Bi2FeTb6 [P-62m, hexagonal] by r2SCAN+rVV10 => cell volume per atom 28 A^3/atom
TcBe16Sn15As32 [P-4] by DFT-r2SCAN => cell volume per atom 22 A^3/atom
ordered Ge0.5Si0.5S2 [I222, orthorhombic] by DFT-HSE06 => cell volume per atom 33 A^3/atom
HfZrSb [Cmce], no spin by DFT-r2SCAN => cell volume per atom 22 A^3/atom
ordered Sr1.875Ca0.125In2O5 [P1, triclinic] by r2SCANh => cell volume per atom 15 A^3/atom
SnTi3O8 [P-42_1m, tetragonal] by DFT-r2SCAN => cell volume per atom 11 A^3/atom
Ta4GaC3 [P63/mmc], no spin by DFT-r2SCAN => cell volume per atom 13 A^3/atom
Y8As4S3 [C2/m, monoclinic] by r2SCAN+rVV10 => cell volume per atom 24 A^3/atom